First-principles data

At the vdW-DF2 level, Sn substituting for Ge (site 2 of 5) in Si6CGe5 (Pm) (1 in 20) shows a density of states within about 0.4 eV of the Fermi energy of 0.073 states/eV per atom.
According to HISS, the (11-20) surface of AgCuF6 (R-3) (film thickness 5.2 Å) (remark: doubtful: it includes the strain energy of another functional's geometry) has a surface energy σ of 0.46 J/m².
At the LDA level, the (100) surface of Ni3Ru4 (C2/m) (film thickness 8.5 Å) shows a work function φ of 4.67 eV.
At the HSE level, a film, in (010) orientation, of NbPd2 (thickness ≈ 10 Å, Pt substituted for the outermost Pd) shows a density of states within about 0.2 eV of the Fermi energy of 0.595 states/eV per atom.
According to SCAN+rVV10, RhRu3 (P-6m2) has a density of states within about 0.4 eV of the Fermi energy of 0.879 states/eV per atom.
At the r²SCAN level, Nb at the Hf position (Nb_Hf) in Cu4HfSc5 (P4/mmm) (on 1 of 4 sublattice sites) shows a substitution energy of 0.21 eV.
According to r²SCAN, the (11-20) surface of Co2Ir (P-6m2) (film thickness 3.9 Å) (remark: not the ground state) has a density of states within about 0.2 eV of the Fermi energy of 0.720 states/eV per atom, a spin polarization near the Fermi level of -41.31 % and a maximum site-projected spin moment of 2.239 μ_B.
According to PET-OMat-S (machine-learned potential), the (001) surface of AuBa2Se (Pmmn) (film thickness 9.4 Å) has a surface energy σ of 0.37 J/m².